Computed values

Ru(0001), with a quarter layer of O in hcp hollows (2×2), band of the rock of CH3 bonded to N (mixed with the antisymmetric deformation of CH3 bonded to N; the higher in wavenumber of 2 such; 4 modes per cell) at the reacting site after the step Ti(NMe2)4 → Ti(NMe2)3* + NMe2*, 1.0 nm² cell by r²SCAN+rVV10 (remark: such values missed their lab check in r2SCAN+rVV10; the product may have lower forms) => harmonic wavenumber of the lowest mode in the band 1210 cm^-1, harmonic wave number of the uppermost mode in the band 1262 cm^-1
amorphous InGaZnO4 surface carrying 6.9 × 10¹⁴ OH/cm², band of the antisymmetric Si-Cl stretch of Cl bonded to Si (3 modes per cell) at the reacting site after the step O-H* + Si2Cl6 → O-Si(SiCl3)Cl2* + HCl (SiCl3 = trichlorosilyl), simulation cell of 1.2 nm² by r²SCAN+rVV10 (remark: such values missed their lab check in r2SCAN+rVV10; one small patch, and a learned potential made the glass; the product may have lower forms) => harmonic wavenumber of the lowest mode in the band 547 cm^-1, harmonic wave number of the uppermost mode in the band 579 cm^-1
(101) surface of α-cristobalite SiO2 with 4.9 Q³ silanols/nm², band of the rock of CH3 bonded to In (the higher in wavenumber of 2 such; 2 modes per cell) at the reacting site after the step Hf-O-H* + InMe3 → Hf-O-InMe2* + CH4 (earlier: HfCl4 binds at O-H and loses Cl as HCl, then H2O replaces the grafted group's Cl with OH, releasing HCl (three times)), simulation cell of 1.6 nm² by r²SCAN+rVV10 (remark: such values missed their lab check in r2SCAN+rVV10; the product may have lower forms) => harmonic wavenumber of the lowest mode in the band 732 cm^-1, harmonic wave number of the uppermost mode in the band 741 cm^-1, band position in the harmonic approximation with the electric vector perpendicular to the surface 741 cm^-1, band position (harmonic, electric vector parallel to the surface) 735 cm^-1
bare β-Si3N4(0001), band of the C-C stretch of CH3 bonded to C (mixed with the N-C stretch of CH3 bonded to N; the 2nd highest in wavenumber of 3 such; 2 modes per cell) at the reacting site after the step Hf(NEtMe)4 → Hf(NEtMe)3* + NEtMe*, 1.5 nm² cell by r²SCAN+rVV10 (remark: such values missed their lab check in r2SCAN+rVV10; the product may have lower forms) => harmonic wavenumber of the lowest mode in the band 998 cm^-1, harmonic wave number of the uppermost mode in the band 1005 cm^-1, band position in the harmonic approximation with the electric vector perpendicular to the surface 1005 cm^-1, band position (harmonic, electric vector parallel to the surface) 999 cm^-1
uncovered (110) face of molybdenum, band of the in-plane vibration of H bonded to three Mo (mixed with the up-and-down vibration of H bonded to three Mo; 2 modes per cell) at the reacting site before the step Me* + H* → CH4 (earlier: CH4 dissociates at a bond to H), simulation cell of 1.1 nm² by r²SCAN+rVV10 (remark: such values missed their lab check in r2SCAN+rVV10) => harmonic wavenumber of the lowest mode in the band 839 cm^-1, harmonic wave number of the uppermost mode in the band 871 cm^-1
uncovered (111) face of iridium, band of the in-plane vibration of H bonded to three Ir (the highest in wavenumber of 3 such; 2 modes per cell) at the reacting site after the step SiH3* → SiH2* + H* (earlier: SiH4 dissociates at its bond to H), simulation cell of 1.0 nm² by r²SCAN+rVV10 (remark: such values missed their lab check in r2SCAN+rVV10; one H had left the Si atom beforehand, which the equation doesn't show; the product may have lower forms) => harmonic wavenumber of the lowest mode in the band 622 cm^-1, harmonic wave number of the uppermost mode in the band 635 cm^-1
otherwise H-passivated Si(001)-(2×1) surface, band of the rock of GeH3 bonded to Ge (2 modes per cell) at the reacting site after the step Ge2H6(g) → Ge2H5* + H* (at the two atoms of one dimer (bare Ge and bare Ge)), simulation cell of 2.4 nm² by r²SCAN+rVV10 (remark: the product may have lower forms) => harmonic wavenumber of the lowest mode in the band 448 cm^-1, harmonic wave number of the uppermost mode in the band 471 cm^-1, band position in the harmonic approximation with the electric vector perpendicular to the surface 471 cm^-1, band position (harmonic, electric vector parallel to the surface) 453 cm^-1
chlorinated α-Al2O3(0001), with 5.1 terminal Cl and 5.1 bridging OH per nm², band of the antisymmetric Al-O stretch of OH bonded to three Al (7 modes per cell), simulation cell of 1.4 nm² by r²SCAN+rVV10 (remark: such values missed their lab check in r2SCAN+rVV10) => harmonic wavenumber of the lowest mode in the band 637 cm^-1, harmonic wave number of the uppermost mode in the band 652 cm^-1